{"formula": "KZn4P2As", "sg": "P4/mmm", "xc": "MACE-MPA-0+D3(BJ) (machine-learned potential)", "bulk modulus B_0 [GPa]": 48}
{"formula": "RaPbSO6", "sg": "No. 149", "xc": "PBEsol", "bulk modulus B_0 [GPa]": 92}
{"formula": "MgLu3C", "sg": "No. 221", "xc": "PBEsol", "bulk modulus B_0 [GPa]": 76}
{"formula": "W2RuPt3Ni2", "sg": "Fmmm", "xc": "PBEsol", "bulk modulus B_0 [GPa]": 301}
{"formula": "ScAgS2", "sg": "P3m1", "xc": "PET-MAD-S 1.6 (machine-learned potential)", "bulk modulus B_0 [GPa]": 71}
{"formula": "Ti2RhAl3", "sg": "No. 156", "xc": "PET-OMat-S (machine-learned potential)", "bulk modulus B_0 [GPa]": 111}
{"formula": "V3Mo", "sg": "No. 225", "xc": "LDA", "bulk modulus B_0 [GPa]": 231}
{"formula": "NiTa", "sg": "No. 129", "xc": "LDA", "bulk modulus B_0 [GPa]": 244}